Simulation summary

Within CHGNet 0.3.0 (machine-learned potential), CuAl2O4 in Fd-3m (+1% uniaxial strain along [001]) is found to have an energy relative to the unstrained cell of 0.282 meV/atom and a uniaxial stress, positive in tension of 0.894 GPa.
Ba$_3$Nb$_2$O$_9$Sr in P6$_3$/mmc (+3% biaxial strain in the (0001) plane, other dimensions held) was studied in r2SCAN meta-GGA, where its energy relative to the unstrained cell equals 18.66 meV/atom and its mean in-plane stress, positive in tension equals 5.988 GPa.